compound & case & theory & remark & result \\
\hline
amorphous mixed oxide of indium, gallium and zinc in the atomic proportions 2:3:1 & O atom (bonded to 1 In and 2 Ga; to 3 Ga without the defect; 1.45 Å from the defect) at an O vacancy (charge +2; the missing O was bonded to 1 In and 2 Ga; nearest metals In at 1.9 Å, Ga at 2.5 Å, Ga at 2.6 Å, Ga at 3.0 Å and Ga at 3.3 Å) & LAK on r2SCAN geometries & such values missed their lab check; a learned potential made the glass & ¹⁷O C_Q 4.64 MHz \\
amorphous gallium-zinc oxide (5:1 Ga:Zn) & O atom (bonded to 2 Ga and 1 Zn; 2.65 Å from the defect) at interstitial H (charge +1; as a hydroxyl; nearest metals Ga at 2.5 Å, Ga at 2.5 Å, Ga at 2.8 Å, Zn at 3.1 Å and Zn at 3.3 Å) & LAK on r2SCAN geometries & such values missed their lab check; a learned potential made the glass & ¹⁷O C_Q 3.82 MHz \\
amorphous indium-gallium oxide (1:5 In:Ga) & O atom (bonded to 1 In and 3 Ga; to 1 In and 2 Ga without the defect; 2.50 Å from the defect) at an O vacancy holding one H (charge -1; as H on metal; the missing O was bonded to 3 Ga; nearest metals Ga at 1.9 Å, Ga at 2.1 Å, Ga at 2.2 Å, Ga at 3.2 Å and Ga at 3.3 Å) & r²SCAN & such values missed their lab check; a learned potential made the glass; metals trap two of the electrons, and in HSE06 such forms are almost never as stable as charge +1 & ¹⁷O C_Q -2.78 MHz; asymmetry parameter of the nuclear quadrupole interaction 0.74 \\
amorphous indium-gallium oxide (2:1 In:Ga) & O atom (bonded to 1 In and 2 Ga; 3.94 Å from the defect) at interstitial H (charge -1; as a hydroxyl; nearest metals Ga at 2.6 Å, In at 2.7 Å, In at 2.7 Å, In at 2.8 Å and Ga at 3.0 Å) & r²SCAN & such values missed their lab check; a learned potential made the glass; it may ionize in a larger cell; metals trap two of the electrons, and in HSE06 such forms are almost never as stable as charge +1 & ¹⁷O C_Q 3.30 MHz; asymmetry parameter of the nuclear quadrupole interaction 0.56 \\
amorphous gallium-zinc oxide (1:1 Ga:Zn) & O atom (bonded to 2 Ga and 1 Zn at 1.84 to 1.91 Å), no defects, quench #5 & LAK on r2SCAN geometries & such values missed their lab check; a learned potential made the glass & ¹⁷O C_Q 5.62 MHz \\
amorphous indium-zinc oxide (1:2 In:Zn) & O atom (bonded to 1 In and 3 Zn; to 1 In and 4 Zn without the defect; 3.58 Å from the defect) at an O vacancy (charge +2; the missing O was bonded to 4 Zn; nearest metals Zn at 2.0 Å, Zn at 2.4 Å, Zn at 2.8 Å, Zn at 2.8 Å and Zn at 3.1 Å) & HSE06 on r2SCAN geometries & such values missed their lab check; a learned potential made the glass; includes a lasting rearrangement of the glass & ¹⁷O C_Q 3.17 MHz \\
amorphous gallium-zinc oxide (2:1 Ga:Zn) & O atom (bonded to 1 Ga and 2 Zn; 3.74 Å from the defect) at an O vacancy (charge 0; the missing O was bonded to 2 Ga and 1 Zn; nearest metals Ga at 1.5 Å, Ga at 1.6 Å, Zn at 1.6 Å, Zn at 3.7 Å and Ga at 3.8 Å) & r²SCAN & such values missed their lab check; a learned potential made the glass & ¹⁷O C_Q 6.47 MHz; asymmetry parameter of the nuclear quadrupole interaction 0.56 \\
amorphous mixed oxide of indium, gallium and zinc in the atomic proportions 3:2:1 & O atom (bonded to 3 In and 1 Zn at 1.92 to 2.44 Å), no defects, quench #4 & r2SCAN with semicore states & such values missed their lab check; a learned potential made the glass & ¹⁷O C_Q -2.58 MHz \\
amorphous indium-gallium oxide (1:2 In:Ga) & O atom (bonded to 1 In and 2 Ga at 1.82 to 2.12 Å) (the higher in coupling of 2 such), no defects, quench #6 & LAK on r2SCAN geometries & such values missed their lab check; a learned potential made the glass & ¹⁷O C_Q 4.82 MHz \\